Simulation summary

According to DFT (PBEsol), orthorhombic AuCu$_2$I$_2$Br$_2$ (Cmm2) has a calculated band gap of 0.00 eV.